crystal & symmetry & experimental value & method & computed band gap [eV] \\
\hline
ThOs2SiC & Cmcm & - & SCAN & 0.00 \\
Ag8Cu8AuAl15S32 & P-4 & - & r2SCANh & 0.00 \\
B1 RbF & - & band gap = 10.3 eV (rock salt, mostly low-temperature values) & DD-r2SCANH with spin-orbit coupling & 11.20 \\
ZrTc4Ge2 & Cmmm & - & r²SCAN & 0.00 \\